Computed values

1. HfSnO4 (P21/m), (010) surface, 6.9 Å film: DFT-PBEsol γ_surf 1.26 J m-2
2. cuprite (cuprous oxide), (1 1 1) face, film 4.9 angstroms in thickness: DFT (LDA) (remark: doubtful: it includes the strain energy of another functional's geometry) γ_surf 1.09 J m-2
3. CoGe2 (cobalt digermanide) (P-3m1), (10-10) face, film 5.3 angstroms in thickness: DFT-PBE γ_surf 0.37 J m-2
4. Ti2Co3Al3 (R3m), (11-20) face, film 4.1 angstroms in thickness: DFT-r2SCAN (remark: doubtful: it includes the strain energy of another functional's geometry) γ_surf 1.53 J m-2
5. TiNbC2 (R-3m), (11-20) face, film 4.6 angstroms in thickness: DFT-PBEsol γ_surf 3.82 J m-2
6. Zr2Ga (I4/mcm), (1 0 1) face, film 10.5 angstroms in thickness: MACE-MPA-0 (machine-learned potential) γ_surf 1.63 J m-2
7. CuPt-ordered InGaP2 (R3m), (11-20) face, film 6.1 angstroms in thickness: MACE-MPA-0 (machine-learned potential) γ_surf 0.59 J m-2
8. TiNbB2 (Amm2), (0 1 0) face, film 4.9 angstroms in thickness: DFT (LDA) (remark: doubtful: it includes the strain energy of another functional's geometry) γ_surf 4.09 J m-2